First-principles data

When FeAcO₆I [P312] is calculated with rSCAN (remark: doubtful: it includes the strain energy of another functional's geometry), the formation energy is -1.75 eV atom⁻¹.